DFT results

1. Ti5Te4(110) on top of BaSe3(001): r2SCAN+rVV10 shortest distance across 2.34 Å, interface dipole -1.19 eV